Computed values

- methylated amorphous SiO2 with 2.8 × 10¹⁴ Si-CH3/cm² and 1.4 × 10¹⁴ OH/cm² (SiOCH model), MoCl5 adsorbed on a full inhibitor layer of (dimethylamino)trimethylsilane (bound by SiMe3(NMe2) + H* → SiC3H9* + C2H7N; 0.7 per nm²), lateral cell area 1.45 nm², under 10 Pa of gas: transition-state theory on optB88-vdW//r2SCAN+rVV10 (remark: not checked against measurements; one patch of a glass that a learned potential made; the slab may have a lower form; with estimated vibrations) log10(θ) at adsorption-desorption equilibrium for the intact molecule, 400 °C, reactions ignored -8.0